Simulation summary

- gas-phase ion-pair formation e⁻ + W(vinyl)Cl5 → WCl5⁻ + C2H3⁺ + e⁻: r2SCAN-D4//ωB97X-D3(BJ) (remark: not checked against measurements) 0 K thermochemical threshold energy 7.10 eV
- isolated neutral Re–Pt diatomic system, lowest state found, impact parameter b = 0, vs. Ecm: scalar-relativistic CCSD(T) (remark: not checked against measurements; lacks spin-orbit coupling, which matters here) r_min(E = 1 eV) 1.877 Å, r_min(E = 3 eV) 1.811 Å, r_min(E = 10 eV) 1.658 Å, r_min(E = 30 eV) 1.466 Å, r_min(E = 100 eV) 1.229 Å, r_min(E = 300 eV) 1.004 Å
- Ge(111)-H surface, reaction SiH2Cl2(g) + H* → SiH2Cl* + HCl(g) (exchange with a surface group; the two bonds swap partners) at a surface Ge atom, periodic surface cell, 1.25 nm²: transition-state theory on rev-vdW-DF2//r2SCAN+rVV10 (remark: not checked against measurements) log₁₀ of the rate of crossing the barrier from the gas, per free site, in s⁻¹, at p = 1 Torr and T = 300 °C -12.2, log₁₀ of the rate of crossing the barrier from the gas, per free site, in s⁻¹, at p = 1 Torr and T = 400 °C -10.0, log₁₀ of the rate of crossing the barrier from the gas, per free site, in s⁻¹, at p = 1 Torr and T = 500 °C -8.4, log10 k_ads→TS (k in s⁻¹) at 300 °C -2.8, log10 k_ads→TS (k in s⁻¹) at 400 °C -0.5
- orthorhombic Y₃Zn₁₁ intermetallic [Immm, orthorhombic], structure optimized with r2SCAN, axes chosen so that c > b > a: r2SCAN with spin–orbit coupling + Boltzmann transport with a constant mean free path (remark: the same calculation in r2SCAN missed its lab check; a component's sign depends on the scattering that is assumed) ordinary low-field Hall coefficient RH for B ∥ a at 295 K (negative for electrons) 4.11 ×10⁻¹⁰ m³/C, ordinary Hall coefficient R0 at 295 K in a weak field parallel to b (negative for electron-like carriers) 0.129 ×10⁻¹⁰ m³/C, RH (ordinary, B → 0, B ∥ c, T = 295 K, negative if electron-like) 0.761 ×10⁻¹⁰ m³/C, ordinary Hall coefficient R0 in the weak-field limit at 295 K, averaged over directions (negative for electron-like carriers) 1.67 ×10⁻¹⁰ m³/C
- gas-phase dissociation IrMe(CO)4 → IrMe(CO)3 + CO: r2SCAN-D4//ωB97X-D3(BJ) (remark: not checked against measurements) BDE at 0 K 1.15 eV
- isolated neutral B–Lu diatomic system, lowest-energy state found, μ > 0 for Lu(δ+) polarity: scalar-relativistic r2SCAN electric dipole moment μ(r = 1 Å) 4.40 D, electric dipole moment μ(r = 1.1 Å) 4.90 D, electric dipole moment μ(r = 1.2 Å) 5.24 D, electric dipole moment μ(r = 1.3 Å) 5.47 D, electric dipole moment μ(r = 1.4 Å) 5.71 D, electric dipole moment μ(r = 1.5 Å) 6.01 D
- cubic BN [F-43m, cubic], B self-interstitial, charge 0, spin 1/2, about C2v symmetry, nucleus: N with 4 B at 1.52 to 1.58 Å, 2.23 Å from the atom with the most spin, mean of 4 alike: hybrid DFT (HSE06) ¹⁴N principal hyperfine coupling constant (smallest in magnitude) 7.58 MHz, ¹⁴N HFC principal value Aii (second largest in magnitude) 7.65 MHz, A(¹⁴N) principal value (largest in magnitude) 11.2 MHz, core contribution to A_iso(¹⁴N) -0.79 MHz
- polar orthorhombic ZrO₂ (space group 29) with cation-site Sm at 18.8% and compensating O vacancies on 4.69% of the O sublattice, fully relaxed, single Zr₂₆Sm₆O₆₁ SQS: DFT (r2SCAN) (remark: the polar phase is strongly distorted; linear only in small fields) εr^S (static, mean) 30.9, static dielectric tensor component ε11 at fixed strain, with 1 along the long axis a 23.3, constant-strain static dielectric constant, b-axis component 29.5, εcc(0) at fixed strain, c being the polar axis 40.1
- the reaction CH3CCHC(CH3)O* → CH3CCHCCH3* + O* on Al/Ni-terminated NiAl(110): harmonic transition-state theory on rev-vdW-DF2 (remark: this method missed its lab check on barriers) log10(k1/s⁻¹), forward step, T = 200 °C 9.2, log10(k1/s⁻¹), forward step, T = 300 °C 10.0, log10(k1/s⁻¹), forward step, T = 400 °C 10.5, log₁₀(k_−1/s⁻¹), reverse step, per site with θ = 1 for each reacting adsorbate, T = 300 °C 5.9
- amorphous HfO2 on amorphous Al2O3, Hf atom (bonded to 5 O at 1.95 to 2.26 Å; 2.1 Å from the defect's centre; 0.4 Å into the amorphous HfO2 from the interface) at an O vacancy (charge 0; 0.3 Å into the amorphous Al2O3 from the interface) in a stack: r2SCAN ΔSCF on HSE06 geometries (remark: atoms' shifts narrowly missed their lab check; one small model of the interface; the frozen core made Hf's shifts 21% too large in test molecules) Hf 4f chemical shift from the average binding energy in the bulk-like region of the amorphous HfO₂ in the absence of the defect -0.49 eV
- clean Si(100)-p(2×2) with buckled dimers, O atom (bonded to C; 4.1 Å above the adsorbate-free surface's top heavy atom) of intact adsorbed W(CO)6, coverage 0.85 × 10¹⁴ cm⁻²: r2SCAN+rVV10 (remark: at best metastable, as a reacted form is lower) length of the O–C bond 1.14 Å
- CaCo2Si2 [I4/mmm]: r2SCAN + Boltzmann transport (remark: this method missed its lab check) electrical resistivity due to phonon scattering at 373 K, current along a 18.4 micro-ohm cm, phonon-limited electrical resistivity along c at 373 K 11.0 micro-ohm cm, direction-averaged phonon-limited resistivity at 373 K 15.0 micro-ohm cm
- aqueous conversion of [La(NO3)(H2O)7]²⁺ (square antiprismatic, singlet, ligand bound by 1 O) to [La(NO3)(H2O)6]²⁺ (dodecahedral, singlet, ligand bound by 2 O), balanced by liquid water; ligand, in any protonation state: nitrate: LC-ωPBE-D3(BJ)/SMD//B3LYP-D4 with no outer waters (remark: not checked against measurements) standard ΔG at 25 °C -10.7 kJ mol⁻¹
- elementary step Al(CH₃)₃* + TiCl₄* → Al(CH₃)₃Cl* + TiCl₃* on Al-terminated Al₃Ti(110): r2SCAN+rVV10//rev-vdW-DF2 (remark: the same calculation in rev-vdW-DF2 missed its lab check; further bonds break past the saddle) Ea relative to separately adsorbed reactants 1.46 eV
- anatase (TiO₂), Mn-on-Ti substitution, lowest-energy structure taken separately for each charge: DD-r2SCAN (remark: not checked against measurements) V_rel (q = 0) -4.0 Å^3
- 3-atom gold nucleus on the clean α-Al₂O₃(0001) surface, without surface reaction: rev-vdW-DF2 (remark: the same calculation in r2SCAN+rVV10 missed its lab check; the flat form isn't level) energy of the heaped or upright form less the flat-lying form 0.36 eV